DFT results

With optB88-vdW//r2SCAN+rVV10, we obtain for the reaction MoCl5 → MoCl4* + Cl* at a full inhibitor layer of p-toluidine (bound by toluidine → C7H8N* + ½ H2; 5.6 per nm²) on clean TiN(100) (slab cell with a surface area of 1.78 nm²) (remark: not checked against measurements; the top may be a constrained point on the way into the layer) a saddle-point energy relative to the isolated reactants of 6.06 eV and a shift of the transition-state energy by the inhibitor, inhibited less uninhibited surface, each at its best site of 11.13 eV.
With rev-vdW-DF2//r2SCAN+rVV10, we obtain for the reaction Hf(NMe2)4 → HfC8H24N4(H)* (in which the surface's O-H bond parts, with what it took from the surface in brackets; Hf(NMe2)4 = tetrakis(dimethylamido)hafnium) at a full inhibitor layer of p-toluidine (bound by toluidine + OH* → C7H8N* + H2O; 4.2 per nm²) on a-HfO2 with an OH site density of 6.7 sites/nm² (slab cell with a surface area of 1.19 nm²) (remark: not checked against measurements; a higher saddle may lie on the way; one patch of a glass that a learned potential made) a saddle-point energy relative to the isolated reactants of 2.56 eV and an Ea from the adsorbed state of 3.15 eV.
Calculations on the reaction [C2H3O2]* + WF6 → F* + [C2H3O2]WF5* at a full inhibitor layer of acetic acid (bound by AcOH → C2H3O2* + ½ H2; 7.4 per nm²), less one molecule per cell, on clean W(110) surface (slab cell with a surface area of 1.48 nm²) with optB88-vdW//r2SCAN+rVV10 (remark: not checked against measurements; a higher saddle may lie on the way; an unconfirmed saddle) yield a saddle-point energy relative to the isolated reactants of 1.77 eV.
With ωB97M-V//r2SCAN+rVV10, we obtain for the reaction O-H* + Ru(acac)2(CO)2 → O-Ru(acac)(CO)2* + Hacac (Ru(acac)2(CO)2 = bis(acetylacetonato)dicarbonylruthenium) at a full inhibitor layer of (dimethylamino)trimethylsilane (bound by SiMe3(NMe2) + H* → SiC3H9* + C2H7N; 2.8 per nm²), less one molecule per cell, on amorphous SiO2 with 4.1 OH per nm² (1.45 nm² cell) (remark: not checked against measurements; one patch of a glass that a learned potential made; the slab has a lower form; the top may be a constrained point on the way into the layer) a saddle-point energy relative to the isolated reactants of 0.00 eV and a shift of the transition-state energy by the inhibitor, inhibited less uninhibited surface, each at its best site of 0.23 eV.
Calculations on the reaction O-H* + MoO2Cl2 → O-MoO2Cl* + HCl at a full inhibitor layer of 3-hexyne (bound by hexyne + H* → C6H11*; 2.8 per nm²), less one molecule per cell, on wurtzite CoO(0001) with 5.7 bridging OH per nm² (a model of cobalt's native oxide) (1.40 nm² cell) with rev-vdW-DF2//r2SCAN+rVV10 (remark: not checked against measurements; this method nearly closes the oxide's gap) yield a saddle-point energy relative to the isolated reactants of -1.35 eV, an Ea from the adsorbed state of 0.63 eV and a shift of the transition-state energy by the inhibitor, inhibited less uninhibited surface, each at its best site of -0.09 eV.
Calculations on the reaction Co(CO)3(NO) → Co(CO)2(NO)* + CO* at a full inhibitor layer of aniline (bound by aniline → C6H6N* + ½ H2; 5.4 per nm²), less one molecule per cell, on clean Cu(111) surface (slab cell with a surface area of 1.48 nm²) with rev-vdW-DF2//r2SCAN+rVV10 (remark: not checked against measurements; the top may be a constrained point on the way into the layer) yield a saddle-point energy relative to the isolated reactants of 1.55 eV, an Ea from the adsorbed state of 1.80 eV and a shift of the transition-state energy by the inhibitor, inhibited less uninhibited surface, each at its best site of 1.97 eV.
With rev-vdW-DF2//r2SCAN+rVV10, we obtain for the reaction TaCl5 → TaCl4* + Cl* at a full inhibitor layer of butanethiol (bound by BuSH → C4H9S* + ½ H2; 5.7 per nm²) on clean Ru(0001) surface (slab cell with a surface area of 1.57 nm²) (remark: not checked against measurements; an unconfirmed saddle; the inhibitors move aside, over an unknown barrier) a saddle-point energy relative to the isolated reactants of 1.26 eV, an Ea from the adsorbed state of 1.85 eV and a shift of the transition-state energy by the inhibitor, inhibited less uninhibited surface, each at its best site of 4.61 eV.
With RPBE//r2SCAN+rVV10, we obtain for the reaction Ru(chd)(CO)3 → Ru(CO)3* + chd* (Ru(chd)(CO)3 = tricarbonyl(1,3-cyclohexadiene)ruthenium) on disordered RuO2 layer on Ru(0001), with 3.8 OH per nm² (a model of ruthenium's native oxide) (1.57 nm² cell) (remark: r2SCAN+rVV10 missed its lab check on barriers; its electronic state is in doubt; one patch of a glass that a learned potential made; the saddle may be that of another motion) a saddle-point energy relative to the isolated reactants of 3.29 eV.